First-principles data

DFT-r2SCAN run on Ga5P3Te3 [Cm] finished: net spin moment = 0.00 μ_B/atom
r2SCAN+rVV10 run on Bi2OS2 [No. 12] finished: net spin moment = 0.00 μ_B/atom
DFT-r2SCAN run on glaserite-type NaO8Rb3Ru2 finished: net spin moment = 0.00 μ_B/atom
DFT-r2SCAN run on Hf5BSb3 [P63/mcm] finished: net spin moment = 0.00 μ_B/atom